Calculated properties

- Co2Fe3Sn3 (Pmmm): DFT-PBEsol calculated density 9.592 g/cm³, average nearest-neighbour interatomic distance 2.553 Å, length of lattice vector a 3.124 Å, b-axis lattice constant 4.161 Å, c-axis length 8.543 Å, mean Co-site bond distance (CN = 12) 2.745 Å
- Fe4ZnGaN2 (P-6m2): DFT-r2SCAN calculated density 7.476 g/cm³, average nearest-neighbour interatomic distance 2.105 Å, length of lattice vector a 2.797 Å, c-axis length 12.67 Å, mean Fe-site bond distance (CN = 3) 1.953 Å
- Zn₂MnO₃ (P-3m1): DFT-r2SCAN calculated density 6.363 g/cm³, average nearest-neighbour interatomic distance 2.159 Å, length of lattice vector a 3.069 Å, c-axis length 7.479 Å, mean Zn-site bond distance (CN = 6) 2.151 Å
- C5H9NSe3S (P1): HSE06+D3 calculated density 2.267 g/cm³, average nearest-neighbour interatomic distance 1.270 Å, length of lattice vector a 5.452 Å, b-axis lattice constant 6.408 Å, c-axis length 7.750 Å, mean first-shell distance at the Se site 1.726 Å
- cubic In₂Ge₂O₇, +2.4% uniaxial deformation along [110]: DFT-HSE06 calculated density 6.976 g/cm³, average nearest-neighbour interatomic distance 1.938 Å, shortest center-to-vertex distance in the Ge coordination polyhedron 1.854 Å, first-shell Ge bond distance (max.) 1.930 Å, average Poisson strain -0.774 %
- IrCo₈ (I4/mmm): DFT-PBEsol calculated density 11.25 g/cm³, average nearest-neighbour interatomic distance 2.432 Å, length of lattice vector a 7.468 Å, c-axis length 3.514 Å, mean Co-site bond distance (CN = 12) 2.484 Å
- LaInMgTeSe₂ (Pm): DFT-r2SCAN calculated density 4.558 g/cm³, average nearest-neighbour interatomic distance 2.845 Å, length of lattice vector a 9.250 Å, b-axis lattice constant 4.463 Å, c-axis length 10.14 Å, β (conventional cell) 101.3 °
- Hf₄Ni₃Zn (P4/mmm): DFT-r2SCAN calculated density 12.21 g/cm³, average nearest-neighbour interatomic distance 2.736 Å, length of lattice vector a 3.181 Å, c-axis length 12.85 Å, mean Ni-site bond distance (CN = 8) 2.740 Å
- Sr₃Mo₂Se₇ (I4/mmm): DFT-r2SCAN calculated density 5.223 g/cm³, average nearest-neighbour interatomic distance 2.704 Å, length of lattice vector a 4.934 Å, c-axis length 26.32 Å, mean Mo-site bond distance (CN = 5) 2.494 Å
- Ca₂AgAuAs₂ (Pmmn): DFT-r2SCAN calculated density 6.600 g/cm³, average nearest-neighbour interatomic distance 2.769 Å
- InGa2BP4 (P1): DFT-HSE06 calculated density 4.193 g/cm³, average nearest-neighbour interatomic distance 2.196 Å, length of lattice vector a 7.560 Å, b-axis lattice constant 7.546 Å, c-axis length 7.583 Å
- Zr₂Nb₅ (I4/mmm): DFT-r2SCAN calculated density 7.888 g/cm³, average nearest-neighbour interatomic distance 2.878 Å, length of lattice vector a 3.337 Å, c-axis length 24.46 Å, mean Zr-site bond distance (CN = 8) 3.093 Å